Computed values

| Compound | Space group | System | Functional | Mean electron effective mass [m_e] |
|---|---|---|---|---|
| N | Immm, No. 71 | P = 4.5 GPa | LAK | 1.41 |